[CCSD(T) with measured sublimation enthalpies] Ru(CH₂CHCHCH₂)(CO)₃(g) + 4/3 HCHO(g) → Ru(s) + 2 C₂H₂(g) + 13/3 CO(g) + 7/3 H₂(g): reaction enthalpy at 298 K = 5.37 eV
[CCSD(T) with measured sublimation enthalpies] the reaction MoHCp(CO)3(g) + 5 O2(g) → Mo(s) + 5 CO2(g) + 3 CO(g) + 3 H2(g): reaction enthalpy at 298 K = -20.54 eV